Computed values

- Ba₂AuAs in R3m: MACE-MPA-0 (machine-learned potential) shear modulus (Hill average) 9.74 GPa, Young's modulus (Hill average) 25.63 GPa, elastic constant C11 39.69 GPa, elastic constant C12 19.52 GPa, elastic constant C13 13.81 GPa, elastic constant C33 35.57 GPa
- Ba2Mg2Al5Ga in C222: MACE-MPA-0 (machine-learned potential) shear modulus (Hill average) 25.00 GPa, Young's modulus (Hill average) 62.16 GPa, highest zone-centre vibration of the computed cell 292.0 cm⁻¹, energy of mixing from BaMgGa3 and BaMgAl3 in the I-4m2 structure 13.17 meV/atom, Poisson's ratio (Hill average) 0.243, longitudinal speed of sound in a polycrystal 4.598 km/s
- CdLa3O in Pm-3m: SG4 shear modulus (Hill average) 38.12 GPa, Young's modulus (Hill average) 96.37 GPa, elastic constant C11 127.7 GPa, elastic constant C12 38.21 GPa, elastic constant C44 34.25 GPa, Poisson's ratio (Hill average) 0.264
- CsLiSnS₂ in C2/m: PET-OMAD-S (machine-learned potential) shear modulus (Hill average) 10.39 GPa, Young's modulus (Hill average) 26.29 GPa, highest zone-centre vibration of the computed cell 426.0 cm⁻¹, Poisson's ratio (Hill average) 0.265, longitudinal speed of sound in a polycrystal 2.899 km/s, transverse speed of sound in a polycrystal 1.639 km/s
- HfTaN in Pmn2₁: MACE-MPA-0 (machine-learned potential) shear modulus (Hill average) 90.22 GPa, Young's modulus (Hill average) 236.3 GPa, Poisson's ratio (Hill average) 0.310, longitudinal speed of sound in a polycrystal 4.779 km/s, transverse speed of sound in a polycrystal 2.509 km/s, elastic Debye temperature 343.2 K
- MgGaScSe₂Te₂ in C2: PET-MAD-S 1.6 (machine-learned potential) shear modulus (Hill average) 12.69 GPa, Young's modulus (Hill average) 33.15 GPa, Poisson's ratio (Hill average) 0.306, longitudinal speed of sound in a polycrystal 3.271 km/s, transverse speed of sound in a polycrystal 1.730 km/s, elastic Debye temperature 183.5 K
- Ta4As3P5 in P1: PET-OMAD-S (machine-learned potential) shear modulus (Hill average) 97.21 GPa, Young's modulus (Hill average) 240.2 GPa, highest zone-centre vibration of the computed cell 374.4 cm⁻¹, energy of mixing from TaAs2 and TaP2 in the C2/m structure 14.13 meV/atom, Poisson's ratio (Hill average) 0.235, longitudinal speed of sound in a polycrystal 5.487 km/s
- BaTiN2 in I-42d: PET-MAD-S 1.6 (machine-learned potential) shear modulus (Hill average) 27.39 GPa, Young's modulus (Hill average) 75.36 GPa, elastic constant C11 200.1 GPa, elastic constant C12 68.33 GPa, elastic constant C13 82.04 GPa, elastic constant C33 98.92 GPa